| formula | case | functional | remark | result |
|---|---|---|---|---|
| polar orthorhombic (Pca21) ZrO2 with Ti on 6.25% of the cation sites | (001) film at +1% biaxial strain, one quasi-random Zr30Ti2O64 cell | r2SCAN+rVV10 | - | mean atomic charge of Ti from Bader analysis 2.35 e; mean atomic charge of Zr from Bader analysis 2.69 e; mean atomic charge of O from Bader analysis -1.33 e |
| polar orthorhombic (Pca21) Hf0.5Zr0.5O2 with Ti on 12.5% of the cation sites | (001) film at +2% biaxial strain, one quasi-random Hf14Zr14Ti4O64 cell | r2SCAN+rVV10 | - | mean atomic charge of Ti from Bader analysis 2.36 e; mean atomic charge of Hf from Bader analysis 2.73 e; mean atomic charge of Zr from Bader analysis 2.69 e; mean atomic charge of O from Bader analysis -1.33 e |
| HfO2, tetragonal, S.G. P42/nmc, 6.25% of cation sites occupied by Ti | clamped to the polar phase's (111) plane at +3% biaxial strain, in its own lowest orientation, one quasi-random Hf30Ti2O64 cell | r2SCAN+rVV10 | the tetragonal cell is distorted, and is tetragonal only on average | mean atomic charge of Ti from Bader analysis 2.35 e; mean atomic charge of Hf from Bader analysis 2.73 e; mean atomic charge of O from Bader analysis -1.35 e |
| Ti-substituted Pbca Hf0.5Zr0.5O2 (antipolar orthorhombic), Ti/(all cations) = 37.5% | stress-free, one quasi-random Ti12Hf10Zr10O64 cell | r2SCAN+rVV10 | - | mean atomic charge of Ti from Bader analysis 2.35 e; mean atomic charge of Hf from Bader analysis 2.72 e; mean atomic charge of Zr from Bader analysis 2.68 e; mean atomic charge of O from Bader analysis -1.29 e |